PdPtSi2 (space group #26), As_{Si} center (next to 4 Pd, 2 Pt and 2 Si), ε_biaxial = +2.4%, strain plane (010) in the ordered-cell basis, As doping level 6.25% / DFT-PBEsol / lattice parameter a: 3.616 Å / lattice parameter b: 5.892 Å / cell parameter along the c axis: 5.680 Å / average distance from the dopant site to its 8 nearest neighbors: 2.680 Å / change in cell volume per atom: 0.462 %
ordered Sn0.5Ge0.5Se0.5Te0.5 (space group #8) / DFT-PBEsol / computed electronic band gap: 0.21 eV
CsCl-type CuY (110) surface, t_film = 14.5 Å / DFT-r2SCAN / D(E) averaged from about 0.2 eV below to about 0.2 eV above EF: 0.731 states/eV per atom
GaAlSb2 (space group Pmc21) / SevenNet-l3i5 (machine-learned potential) (remark: without LO-TO splitting) / highest Γ-point phonon frequency: 260 cm⁻¹
α-elemental iron (001) surface, t_film = 11.2 Å / AM05 / net magnetic moment μ: 2.38 μB/atom
BaAl4 (space group I4/mmm), (100) surface, 6.8 Å film / DFT-PBE / work function φ: 3.62 eV
fluorite-type nickel disilicide / PW91 / D(E) averaged from about 0.4 eV below to about 0.4 eV above EF: 0.285 states/eV per atom
R-Nb2O5 (space group C2/m), (100) surface, 12.9 Å film / DFT-PBEsol / CBM depth below vacuum: 4.61 eV [lab value: Nb2O5 (phase not stated): electron affinity 4.25 eV]
C2N3Zr5 (space group #12) / DFT-PBEsol / wavenumber of the lowest-lying optical phonon at the Brillouin zone centre (negative if imaginary): 179.9 cm⁻¹
InSb3Se3Te3 (space group #6) / PBE+D3(BJ) / average spacing between adjacent layers: 9.570 Å
Ag3In (100) surface (space group #139), t_film = 4.2 Å / optB88-vdW (remark: doubtful: the k-mesh, or the interpolation on it, may be too coarse) / D(E) averaged from about 0.2 eV below to about 0.2 eV above EF: 0.309 states/eV per atom
N2TaW (space group #187), V_{W}^× center, supercell size: 36 atoms, reference: pure elements / DFT-PBE (remark: doubtful: it includes the strain energy of another functional's geometry) / formation enthalpy: -2.50 eV
CuAl2-type RhZr2 / PET-MAD-S 1.6 (machine-learned potential) / atomic volume: 19.9 A^3/atom
ordered Cd0.25Hg0.75Te (space group #25), Ga_{Hg} center (site 1 of 4), 8.33% Ga substitution / DFT-PBEsol / computed HOMO-LUMO energy gap ΔEHL: 0.000 eV
moly disulfide, freestanding sheet / DFT-PBEsol / lattice parameter a: 3.141 Å / mean nearest-neighbour (NN) spacing: 2.391 Å / thickness t measured between outermost atomic centres: 3.117 Å / mean separation ⟨d⟩ between molybdenum and its 6 closest neighbors: 2.391 Å
titanium cobalt antimonide (space group #160), Co_{Ti}^× center, -2% biaxial strain in the (111) plane of the ordered structure, 24-atom supercell, referenced to the pure elements / SevenNet-l3i5 (machine-learned potential) / formation enthalpy: 2.34 eV